{"compound": "trigonal W2MoSe4Te2", "space_group": "P3m1", "system": "+1.5% (0001) biaxial strain", "method": "LDA", "reciprocal of the direction-averaged inverse hole effective mass [m_e]": 0.963, "strain energy [meV atom⁻¹]": 6.119, "average in-plane stress (tensile positive) [GPa]": 2.999}
{"compound": "PdO2F2", "space_group": "P-1", "system": "+0.8% biaxial strain in the (100) plane", "method": "rev-vdW-DF2", "remark": "doubtful", "reciprocal of the direction-averaged inverse hole effective mass [m_e]": 3.393}
{"compound": "monoclinic SbSe2", "space_group": "C2/m", "method": "rVV10", "reciprocal of the direction-averaged inverse hole effective mass [m_e]": 0.205}
{"compound": "zinc aluminate spinel", "space_group": "Fd-3m", "system": "+2.4% (111) biaxial strain", "method": "r2SCAN", "reciprocal of the direction-averaged inverse hole effective mass [m_e]": 0.907, "strain energy [meV atom⁻¹]": 14.76, "average in-plane stress (tensile positive) [GPa]": 10.32}